HSE06 predicts that K2FeSe2 in Ibam has a mean electron mass of 1.34 electron masses.
HSE06 predicts that AsAuCuK4P in Cm (P = 1 GPa) has a mean electron mass of 0.37 electron masses.
HSE06 predicts that BiCl6CsGe in P312 has a mean electron mass of 0.82 electron masses.
PBEsol predicts that BeCdHgS3 in P3m1 has a mean electron mass of 0.13 electron masses.
r2SCAN+D3(BJ) predicts that ordered Ga0.5Al0.5Se in P-6m2 (biaxial ε∥ = -1%, (0001) plane) has a mean electron mass of 0.59 electron masses.
r2SCAN+rVV10 gives CaIn2O4 in R-3m a mean electron mass of 0.30 electron masses.
rVV10 predicts that C8H12 in C2/c (at 2 GPa) (remark: doubtful: two programs disagree under rVV10) has a mean electron mass of 1.32 electron masses.
PBEsol gives BiO2 in C2/c a mean electron mass of 0.61 electron masses.
SCAN predicts that LiMgNaSe4Zr in P2/m has a mean electron mass of 0.49 electron masses.
r2SCAN gives MgPb3SnTe5 in R3m a mean electron mass of 0.16 electron masses.
rev-vdW-DF2 predicts that GeO in Cmce has a mean electron mass of 0.39 electron masses.
PBEsol predicts that AlO6ScZn3 in R3m (P = 4.5 GPa) has a mean electron mass of 0.33 electron masses.